- AlB3N4 [Imm2], at 2 GPa: PBE+D3(BJ) longest Al–X distance (X = first-shell neighbor) 1.695 Å, volume change -4.986 %
- NaBiHf2O6 [P4mm]: PBE formation enthalpy -2.65 eV atom⁻¹